When a neutral interstitial C atom (C_i) in Ta6Mo5Co (space group No. 71) (24-site supercell, all Δμ = 0 relative to the elemental phases) is calculated with LDA (remark: doubtful: it includes the strain energy of another functional's geometry), the energy of formation is -0.3 eV.
When neutral Ga on the Mg site (Ga_Mg) (next to 2 Ga and 10 Mg) in Mg14GaSn (space group No. 187) (32-site supercell, all Δμ = 0 relative to the elemental phases) is calculated with LDA (remark: doubtful: it includes the strain energy of another functional's geometry), the energy of formation is -0.1 eV.
When a neutral Br monovacancy (V_Br) in MgMnBi2S4Br2 (space group No. 12) (30-site supercell, all Δμ = 0 relative to the elemental phases) is calculated with PBEsol (remark: not the ground state), the energy of formation is 3.0 eV.
We ran HSE06 on neutral Ge on the Pd site (Ge_Pd) in WPdNi2Ge2 (space group No. 99) (24-site supercell, all Δμ = 0 relative to the elemental phases) (remark: doubtful: it includes the strain energy of another functional's geometry) and found that its energy of formation is 1.5 eV.
When a neutral Ni vacancy in WRu2Ni (space group P4/mmm) (32-atom cell, from the pure elements) is calculated with SevenNet-0 (machine-learned potential), the energy of formation is 2.2 eV.
We ran r2SCAN on neutral P on the Sb site (P_Sb) (next to 4 Ga) in Ga3AlP2Sb2 (space group No. 6) (32-site supercell, all Δμ = 0 relative to the elemental phases) and found that its energy of formation is -0.6 eV.
We ran BEEF-vdW on a neutral Pd monovacancy (V_Pd) (site 4 of 4) in MgPt2Pd8 (space group No. 2) (33-site supercell, all Δμ = 0 relative to the elemental phases) (remark: doubtful: it includes the strain energy of another functional's geometry) and found that its energy of formation is 1.0 eV.
We ran PBEsol on a neutral interstitial B atom (B_i) in Y8Bi3SbTe4 (space group No. 166) (32-site supercell, all Δμ = 0 relative to the elemental phases) and found that its energy of formation is 2.3 eV.
When a neutral Ta-on-V antisite (site 2 of 2) in Ta2WV3C6 (space group C2/m) (24-atom cell, from the pure elements) is calculated with mBEEF (remark: doubtful: it includes the strain energy of another functional's geometry), the energy of formation is -0.2 eV.
When a neutral Si vacancy (next to 2 Ge and 2 Si) in SnGe2Si5 (space group Pmm2) (32-atom cell, from the pure elements) is calculated with PBEsol, the energy of formation is 2.7 eV.
We ran SevenNet-0 (machine-learned potential) on a neutral interstitial O atom (O_i) in Zr3TaN2 (space group No. 63) (24-site supercell, all Δμ = 0 relative to the elemental phases) and found that its energy of formation is -4.3 eV.
When a neutral Mg vacancy (next to 1 Ga, 10 Mg and 1 Zn) in Mg6ZnGa (space group C2/m) (32-atom cell, from the pure elements) is calculated with r2SCAN+SOC (remark: doubtful: it includes the strain energy of another functional's geometry), the energy of formation is 0.6 eV.
When a neutral interstitial H atom (H_i) in CsScHgF6 (space group No. 149) (27-site supercell, all Δμ = 0 relative to the elemental phases) is calculated with HSE06, the energy of formation is 0.5 eV.
When neutral Ga on the In site (Ga_In) in InGa3N4 (space group No. 115) (32-site supercell, all Δμ = 0 relative to the elemental phases) is calculated with PBEsol, the energy of formation is -1.2 eV.
We ran r2SCAN+rVV10 on a neutral F monovacancy (V_F) (4-fold site) in BaSr2ZnF8 (space group No. 10) (36-site supercell, all Δμ = 0 relative to the elemental phases) (remark: doubtful: it includes the strain energy of another functional's geometry) and found that its energy of formation is 5.8 eV.
When a neutral Rh monovacancy (V_Rh) in RhCuZn6 (space group No. 25) (32-site supercell, all Δμ = 0 relative to the elemental phases) is calculated with r2SCAN, the energy of formation is 1.7 eV.
We ran r2SCAN on neutral Ga on the P site (Ga_P) (next to 4 In) in In3Ga2P2Sb3 (space group No. 8) (30-site supercell, all Δμ = 0 relative to the elemental phases) and found that its energy of formation is 1.9 eV.
When a neutral Hf vacancy in Hf2IrAl3 (space group R-3m) (24-atom cell, from the pure elements) is calculated with rSCAN (remark: doubtful: it includes the strain energy of another functional's geometry), the energy of formation is 3.2 eV.
When neutral Co on the Sb site (Co_Sb) (next to 2 Co) in Co3AuSb12 (space group No. 148) (32-site supercell, all Δμ = 0 relative to the elemental phases) is calculated with vdW-DF-cx (remark: doubtful: it includes the strain energy of another functional's geometry), the energy of formation is 2.3 eV.
When a neutral S monovacancy (V_S) (next to 2 Cd and 2 Mg) in MgCd3S2Se2 (space group No. 38) (32-site supercell, all Δμ = 0 relative to the elemental phases) is calculated with r2SCAN, the energy of formation is 3.7 eV.
When a neutral Sc monovacancy (V_Sc) in Sc2Se (space group No. 164) (Se-rich environment, 27 atoms per supercell) is calculated with HSE06 (remark: doubtful: it includes the strain energy of another functional's geometry), the energy of formation is -0.1 eV.
When a neutral interstitial H atom (H_i) in ZrTi2N3 (space group No. 164) (48-site supercell, all Δμ = 0 relative to the elemental phases) is calculated with HSE06 (remark: doubtful: it includes the strain energy of another functional's geometry), the energy of formation is 1.8 eV.
When a neutral La interstitial (La_i) in Ba4La3YTe8 (space group No. 166) (32-site supercell, all Δμ = 0 relative to the elemental phases) is calculated with HSE06 (remark: doubtful: it includes the strain energy of another functional's geometry), the energy of formation is 2.9 eV.
We ran r2SCAN on a neutral Zn monovacancy (V_Zn) in CaZnSbH (space group No. 156) (36-site supercell, all Δμ = 0 relative to the elemental phases) and found that its energy of formation is 2.0 eV.
When a neutral O monovacancy (V_O) (site 1 of 2) in Rb2Zn3O4 (space group No. 15) (36-site supercell, all Δμ = 0 relative to the elemental phases) is calculated with r2SCAN, the energy of formation is 4.3 eV.
When a neutral Cu monovacancy (V_Cu) in Ba2UCu2S5 (space group No. 12) (30-site supercell, all Δμ = 0 relative to the elemental phases) is calculated with r2SCAN (remark: doubtful: it includes the strain energy of another functional's geometry), the energy of formation is 0.3 eV.
We ran SevenNet-0 (machine-learned potential) on a neutral Cd monovacancy (V_Cd) (site 2 of 3) in Cd3HgZn3S7 (space group No. 160) (42-site supercell, all Δμ = 0 relative to the elemental phases) and found that its energy of formation is 2.9 eV.
We ran rVV10 on a neutral Se monovacancy (V_Se) (site 8 of 8) in SnGe7Se8 (space group No. 6) (32-site supercell, all Δμ = 0 relative to the elemental phases) and found that its energy of formation is 2.2 eV.
When a neutral Sb monovacancy (V_Sb) (site 2 of 4) in Ga8AsSb7 (space group No. 38) (32-site supercell, all Δμ = 0 relative to the elemental phases) is calculated with r2SCAN+D3(BJ)-ATM (remark: doubtful: it includes the strain energy of another functional's geometry), the energy of formation is 3.2 eV.
We ran r2SCAN on a neutral Ti monovacancy (V_Ti) in Ta3WTi2C6 (space group No. 2) (24-site supercell, all Δμ = 0 relative to the elemental phases) and found that its energy of formation is 5.7 eV.
When neutral Sb on the Ga site (Sb_Ga) (site 5 of 8) in Ga8PAs4Sb3 (space group No. 8) (32-site supercell, all Δμ = 0 relative to the elemental phases) is calculated with r2SCAN+D3(BJ)-ATM, the energy of formation is 2.2 eV.
When neutral Co on the Ni site (Co_Ni) (site 4 of 7) in CoPdNi10 (space group No. 44) (36-site supercell, all Δμ = 0 relative to the elemental phases) is calculated with MACE-MPA-0 (machine-learned potential), the energy of formation is -0.1 eV.